Simulation summary

Formula, Symmetry, Case, Method, Result
Zr₃NO, "R3̄, no. 148", "neutral Zrᵢ, 30 atoms/cell", HSE, density of states within about 0.4 eV of the Fermi level 0.325 states/eV per atom
Y₃RhAgPdGa₃, "P6̄, no. 174", -, optPBE-vdW, density of states within about 0.4 eV of the Fermi level 0.716 states/eV per atom
TaPt₆Al, "P4/mmm, no. 123", "neutral Vac(Al), 32 atoms/cell", MS-PBEl, density of states within about 0.4 eV of the Fermi level 0.422 states/eV per atom
Cu, "Fm3̄m, no. 225", "Co(Cu), 3.7% Co substitution", TM, density of states within about 0.4 eV of the Fermi level 0.351 states/eV per atom; spin polarisation near the Fermi level -12.72 %; net spin moment of the cell 1.812 μB; largest spin moment on one atom 1.650 μB